Task: estimate the r²SCAN+rVV10 result for Li2SiSe2S (Cmc21, no. 36).
Answer: theoretical minimum direct band gap 2.928 eV

Q: What does DFT-PBEsol give for Ir3Pt2Ni (C2/m, no. 12)?
A: The Debye temperature derived from elastic moduli is 377.6 K.

Q: What does DFT (LDA) give for LiVPt2 (P4/mmm, no. 123)?
A: The atomic volume is 13.0 Å3/atom.

Q: What does hybrid DFT (HSE06) give for CoCuAuNi2 (P4mm, no. 99) (+0.8% equibiaxial strain in (001))?
A: The net spin moment is 0.78 μB per atom.

Q: What does PBEsol+DMFT give for CoIr3 (I4/mmm, no. 139) (using the CoPt3 cell parameters)?
A: The maximum long-time d-shell magnetic moment in the paramagnetic phase is 0.671 Bohr magnetons, the highest instantaneous on-site magnetic moment of the d electrons is 1.631 Bohr magnetons and the ratio of the quasiparticle effective mass to the band mass is 1.457.

Q: What does hybrid DFT (HSE06) give for NbVN (P4/nmm, no. 129)?
A: The formation energy is -0.99 eV per atom.

Q: What does PBEsol+DMFT give for Fe5Co2Pt (R3m, no. 160)?
A: The maximum long-time d-shell magnetic moment in the paramagnetic phase is 2.303 Bohr magnetons and the highest instantaneous on-site magnetic moment of the d electrons is 2.608 Bohr magnetons.

Task: estimate the PET-OMat-S (machine-learned potential) result for CrFe5Ga2 (I4/mmm, no. 139).
Answer: formation energy -0.01 eV per atom

Task: estimate the DFT (r2SCAN) result for CuAlGaTe4 (P222, no. 16).
Answer: average DOS within approximately ±0.2 eV of the Fermi level 0.499 states/eV per atom

Task: estimate the DFT (r2SCAN) result for Zr4TaN4 (I4/m, no. 87).
Answer: average DOS within approximately ±0.2 eV of the Fermi level 0.282 states/eV per atom

Task: estimate the MACE-MPA-0 (machine-learned potential) result for Ca3ZnTaNbO9 (P3m1, no. 156) (remark: without LO-TO splitting).
Answer: highest-frequency Γ mode without LO–TO splitting 827 1/cm

Task: estimate the DFT (r2SCAN) result for SrCuBi (P4/nmm, no. 129).
Answer: theoretical E_g 0.00 eV

Q: What does DFT (r2SCAN) give for W2GaC (R3m, no. 160)?
A: The average DOS within approximately ±0.2 eV of the Fermi level is 0.596 states/eV per atom, the mean Fermi speed is 4.432 10⁵ m/s, the Voigt–Reuss–Hill shear modulus is 80.83 GPa, the Hill Young's modulus E_H is 214.5 GPa, the elastic stiffness constant C11 is 290.5 GPa and the elastic stiffness constant C12 is 103.8 GPa.

Task: estimate the rev-vdW-DF2 result for γ-InSe (R3m, no. 160) (ε_[1-100] = +2%, uniaxial).
Answer: energy relative to the unstrained structure 1.838 meV atom⁻¹ and uniaxial stress σ (positive in tension) 0.993 GPa

Q: What does PET-OMat-S (machine-learned potential) give for CoCu6 (R-3, no. 148)?
A: The formation energy is 0.09 eV per atom.

Q: What does r²SCAN+rVV10 give for Mo8Cr (I4/mmm, no. 139) (+2% equibiaxial strain in (001))?
A: The average DOS within approximately ±0.2 eV of the Fermi level is 0.591 states/eV per atom and the average in-plane stress (σ_xx + σ_yy)/2 (tensile > 0) is 10.45 GPa.

Q: What does CHGNet 0.3.0 (machine-learned potential) give for FeB (Cmcm) (+1.5% uniaxial strain along [010])?
A: The energy relative to the unstrained structure is 0.706 meV atom⁻¹ and the uniaxial stress σ (positive in tension) is 1.852 GPa.

Q: What does DFT-PBEsol give for Ti2Pd2GaSb (Pmn21, no. 31) (remark: doubtful: it relaxed to a cell whose proportions differ from the given one's by over 8%)?
A: The atomic volume is 18.2 Å3/atom.

Task: estimate the DFT-PBEsol result for LiY2OsO6 (P21/c).
Answer: calculated density 6.961 g cm⁻³, mean NN distance 2.029 Å, lattice parameter a 5.243 Å, cell length b 5.681 Å, c-axis lattice parameter 9.109 Å and lattice angle β of the conventional cell 124.1 degrees

Task: estimate the rMS-RPBEl result for SmInTe2 (R-3m, no. 166).
Answer: average DOS within approximately ±0.2 eV of the Fermi level 1.531 states/eV per atom, mean Fermi speed 1.386 10⁵ m/s, spin polarization P close to the Fermi level 71.02 % and max. atomic spin moment m_s 5.381 Bohr magnetons

Task: estimate the DFT (r2SCAN) result for KCdCO3H (P-6m2) (remark: doubtful).
Answer: hole effective mass (harmonic mean over directions) 4.051 m₀

Task: estimate the hybrid DFT (HSE06) result for Cd3CaO4 (Cmmm, no. 65) (+1% equibiaxial strain in (001)).
Answer: longest Cd–X distance (X = first-shell neighbor) 2.390 Å and out-of-plane strain ε_⊥ for the (001) orientation -0.849 %

Task: estimate the PET-MAD-S 1.6 (machine-learned potential) result for RaSnCl6 (R-3).
Answer: formation energy -1.82 eV per atom

Task: estimate the hybrid DFT (HSE06) result for Ba2LuRuO6 (Fm-3m) (started as Fm-3m).
Answer: formation energy -2.60 eV per atom